Calculated properties

With transition-state theory on r2SCAN+rVV10, we obtain for the reaction B-O + HCl → B-Cl + H-O of one molecule with one B-O bond in borophosphosilicate glass (Si28B6P4O75, B:P:Si = 3:2:14) (at one 1.35 Å bond selected for low product energy, attacked B coordinated by 3 O, leaving O by 1 B and 1 Si, B–O–Si angle 134°) (remark: not checked against measurements; the glass is a bond-switching model; the attacked bond doesn't fully break; no tunnelling or back reaction) a base-10 logarithm of the ZPE-inclusive rate prefactor in s⁻¹ at 900 °C of 12.6.
Calculations on an O atom (bonded to 4 Hf at 2.09 to 2.44 Å; 3.0 Å into the amorphous HfO2 from the interface) in a stack of a-HfO2-coated WSe2 monolayer with PBEsol ΔSCF on HSE06+D3(BJ) geometries (remark: atoms' shifts narrowly missed their lab check; one small model of the interface) yield an O 1s CLS vs. mean BE inside a-HfO2 of -0.13 eV, an O 1s binding-energy shift in the initial-state approximation, referenced to the mean line inside the amorphous HfO2 layer of -0.13 eV and a screening contribution to the O 1s binding energy shift relative to the average in the amorphous HfO2 interior of 0.00 eV.
Calculations on wurtzite-structure AlN containing 12.5 at.% magnesium and 12.5 at.% zirconium relative to total cations (fully relaxed Al36Mg6Zr6N48 supercell, one special quasi-random structure) with r2SCAN+rVV10 yield a mean Born effective charge of aluminum at right angles to the c axis of 2.59 e, a mean Z*_zz of Al (z ∥ c) of 2.75 e, a mean Born effective charge of zirconium at right angles to the c axis of 3.80 e, a mean Z*_zz of Zr (z ∥ c) of 4.19 e, a mean Born effective charge of magnesium at right angles to the c axis of 1.82 e and a mean Z*_zz of Mg (z ∥ c) of 2.05 e.
Calculations on the reaction Mo(NMe2)4 → Mo(NMe2)3* + NMe2* (with one of the surface's OH pulled off it and onto the Mo in the product's settled form, so that the unit has no bond to the surface; Mo(NMe2)4 = tetrakis(dimethylamido)molybdenum) on a-Al2O3 with an OH site density of 7.2 sites/nm² (1.11 nm² periodic slab model) with optB88-vdW//r2SCAN+rVV10 (remark: not checked against measurements; a product has no bond to the surface, and might desorb; one patch of a glass that a learned potential made; other bonds change too; the slab has a lower form) yield a reaction energy with the products still adsorbed and the surface annealed, referenced to the separated reactants of -0.78 eV.
With r2SCAN+rVV10//rev-vdW-DF2, we obtain for the dissociation of adsorbed BH2Cl into adsorbed BHCl and H on Ru(0001) (remark: not checked against measurements) a surface reaction energy ΔE, each adsorbate in its own cell of 0.00 eV.
With B2GP-PLYP-D3(BJ)//ωB97X-D3(BJ), we obtain for the gas-phase dissociative electron attachment e⁻ + ZrCp(OH)2 → Zr(OH)2 + Cp⁻ (remark: not checked against measurements; a ground state's spin is unsure) a thermochemical threshold E_th(0 K) of 2.91 eV.
Calculations on regular gallium-oxygen bond near the interface of amorphous Al2O3 on amorphous InGaZn4O7 (0.3 Å into the amorphous InGaZn4O7 from interface 1, total charge 0, reaction: Ga-O + H2 → Ga-H + H-O) with r2SCAN + harmonic transition-state theory (remark: one path at one site in one model; an end point may not be fully relaxed; only H's modes are counted; no tunnelling; not checked against measurements) yield a hydrogen-to-deuterium isotope effect on the forward reaction rate at 125 °C of 2.3 and a hydrogen-to-deuterium isotope effect on the forward reaction rate at 400 °C of 2.1.
Calculations on the reaction [C2H3O2]* + HfCp2Cl2 → Cl* + [C2H3O2]Hf(C5H5)2Cl* (HfCp2Cl2 = dichlorobis(cyclopentadienyl)hafnium) at a full inhibitor layer of acetic acid (bound by AcOH + OH* → C2H3O2* + H2O; 6.7 per nm²), less one molecule per cell, on a-HfO2 with an OH site density of 6.7 sites/nm² (supercell area 1.19 nm², p_gas = 10 Pa) with transition-state theory on ωB97M-V//r2SCAN+rVV10 (remark: not checked against measurements; an unconfirmed saddle; one patch of a glass that a learned potential made; with estimated vibrations) yield a log10(k/s⁻¹) from the adsorbed state at 250 °C of 2.1.